DFT results

1. trigonal Ca3LaH9 in P-3m1, no. 164: r²SCAN formation energy -0.6 eV per atom
2. monoclinic RbSr3Cu11CoO16 in Cm, no. 8: HSE06 formation energy -1.2 eV per atom
3. monoclinic Li8Ca5MgSi4N12 in P2/m, no. 10: r²SCAN formation energy -1.1 eV per atom
4. monoclinic Na16Ce9O25(O2) in Cm, no. 8: r²SCAN formation energy -2.6 eV per atom